osmium (P6$_3$/mmc), +2.25% biaxial strain parallel to (0001) by GGA-PBEsol -> calculated band gap E$_g$ 0.00 eV; vs measured: unstrained Os (P63/mmc): band gap = 0 eV (a metal, no gap)
LiMgPdSn (F$\bar{4}$3m) by GGA-PBEsol -> calculated band gap E$_g$ 0.00 eV
PbCdTe$_2$ (Pmn2$_1$) by rev-vdW-DF2 -> calculated band gap E$_g$ 0.68 eV
MgHf$_2$O$_5$ (Cmcm) by HSE06@PBE -> calculated band gap E$_g$ 6.55 eV